Simulation summary

According to HSE06 with independent particles, at long wavelengths, BiLiS2 (I41/amd, tetragonal) has a long-wavelength birefringence in the independent-particle approximation with HSE06 bands of 0.991 and a n(0) (HSE06, IPA) of 3.69.